Relaxed structures from a DFT study of the reaction SiH3CH3* → CH3* + SiH3* on Si-terminated tetragonal MoSi2(112) precovered with 4.0 PF3 per nm²

They can include metastable forms and reference structures, such as a clean host or a free molecule. Learned potentials proposed many of the starting structures, and made any amorphous part.

A slab (F15Mo24P5Si60), relaxed in rev-vdW-DF2 with the first 48 atoms held:
104
Lattice="12.8556 0 0 -3.222 9.6417 0 0 0 27.5" pbc="T T F"
Si 3.178 3.18 6
Si 9.606 3.18 6
Si -0.039 6.394 6
Si 6.389 6.394 6
Si 3.172 9.608 6
Si 9.6 9.608 6
Si 5.609 2.397 6.673
Si 12.036 2.397 6.673
Si 2.392 5.611 6.673
Si 8.82 5.611 6.673
Si -0.825 8.825 6.673
Si 5.603 8.825 6.673
Mo 1.581 1.583 7.321
Mo 8.009 1.583 7.321
Mo 4.793 4.797 7.321
Mo 11.22 4.797 7.321
Mo 1.576 8.011 7.321
Mo 8.004 8.011 7.321
Si 3.982 0.769 7.968
Si 10.41 0.769 7.968
Si 0.765 3.983 7.968
Si 7.193 3.983 7.968
Si 3.977 7.197 7.968
Si 10.404 7.197 7.968
Si 3.196 3.199 8.641
Si 9.624 3.199 8.641
Si -0.02 6.413 8.641
Si 6.407 6.413 8.641
Si 3.191 9.627 8.641
Si 9.619 9.627 8.641
Mo 5.597 2.385 9.289
Mo 12.024 2.385 9.289
Mo 2.38 5.599 9.289
Mo 8.808 5.599 9.289
Mo -0.836 8.813 9.289
Mo 5.591 8.813 9.289
Si 1.57 1.571 9.937
Si 7.997 1.571 9.937
Si 4.781 4.785 9.937
Si 11.209 4.785 9.937
Si 1.564 7.999 9.937
Si 7.992 7.999 9.937
Si 4 0.787 10.609
Si 10.428 0.787 10.609
Si 0.784 4.001 10.609
Si 7.212 4.001 10.609
Si 3.995 7.215 10.609
Si 10.423 7.215 10.609
Mo 3.198 3.183 11.269
Mo 9.605 3.207 11.342
Mo -0.055 6.406 11.307
Mo 6.404 6.396 11.295
Mo 3.177 9.619 11.272
Mo 9.628 9.586 11.314
Si 12.049 2.38 11.829
Si 8.744 5.642 11.8
Si 5.595 8.831 11.825
Si 5.612 2.395 11.928
Si 2.4 5.6 11.866
Si -0.834 8.844 11.864
Si -1.513 4.758 12.598
Si 1.65 7.987 12.634
Si 7.967 1.546 12.711
Si 1.628 1.574 12.684
Si 4.793 4.764 12.715
Si 8.028 7.988 12.701
Mo 4.026 0.803 13.128
Mo 10.46 0.773 13.161
Mo 0.822 3.99 13.161
Mo 4.01 7.224 13.165
Mo 7.22 4.021 13.279
Mo -2.375 7.283 13.371
Si 3.216 3.123 13.87
Si 0.063 6.263 13.901
Si 6.374 6.348 13.88
Si 3.235 9.567 13.876
Si 9.571 9.607 13.867
Si 9.591 2.909 13.983
Si 9.359 5.175 14.044
Si -0.538 2.247 14.347
Si -0.199 8.594 14.306
Si 5.884 8.661 14.332
Si 2.72 5.448 14.377
Si 5.622 2.162 14.55
P 7.005 3.772 15.717
P 10.249 7.356 15.718
F 8.021 4.869 16.421
F 8.823 7.553 16.386
F 7.623 2.616 16.647
F 5.784 4.307 16.597
F 10.72 6.123 16.609
F -1.874 8.456 16.623
P -0.28 1.95 16.655
P 5.455 8.586 16.694
F 1.228 2.038 17.08
F 3.985 8.706 17.219
F 1.359 6.919 17.261
P 1.994 5.461 17.387
F 9.33 0.133 17.477
F 12.113 0.737 17.54
F -0.859 3.131 17.514
F 5.973 7.378 17.539
F 3.43 5.886 17.923
F 1.356 5.095 18.806
